First-principles data

r2SCAN+rVV10 run on RuSbAs in #14, temperature: 300 finished: κ_ph ∥ c (300 K, BTE, r2SCAN) = 20.85 W/m·K
DFT (r2SCAN) run on SnTa8Ti in #160 finished: density = 14.75 g/cm3, E_coh per atom = 7.19 eV/atom, electronic DOS g(E_F) = 0.945 per eV per atom
hybrid DFT (HSE06) run on Al4HfC4 in #164 finished: computed band gap = 0.44 eV
AMSET without the carriers' screening of phonons (r2SCAN's bands fitted to HSE06's, with spin-orbit coupling) run on ordered PtSn0.25Ge0.75Te in #146, temperature: 300, bands: hse06, carriers: holes, doping: 19 finished: AMSET-predicted Seebeck coefficient α at n_h = 10¹⁹ cm⁻³ and T = 300 K = 294 uV/K, AMSET-calculated p-type power factor maximized over carrier concentration at 300 K = 151.2 μW/(cm K²), doping-optimised p-type AMSET power factor along the most favourable axis at 300 K = 154.0 μW/(cm K²), thermoelectric power factor (PF) anisotropy ratio, best/worst axis, with hole doping optimized for the best axis (AMSET, T = 300 K) = 1.1, dimensionless figure of merit at 300 K, optimized over hole concentration, for an assumed phonon thermal conductivity = 1.80
Meep, on r2SCAN with the gap of HSE06 run on LiIn3AlGeSb3 in P1 finished: wire-grid polarizer extinction ratio at 365 nm = 55.2 dB, transmission of the wire grid at 365 nm = 58 %
DFT (r2SCAN) run on VHfP in #62 finished: atomic volume = 14.8 A^3/atom
phonons at Γ and the response to a field (r2SCAN) run on ordered Mg0.5Zn0.5Sb2 in #7, temperature: 900, bands: hse06, carriers: holes, doping: 19 finished: DC dielectric constant specified in the AMSET settings = 12.1, effective polar optical phonon energy = 21 meV
r2SCAN+rVV10 run on GaOsAs in #12 finished: modulus of rigidity = 102 GPa, elastic modulus = 256 GPa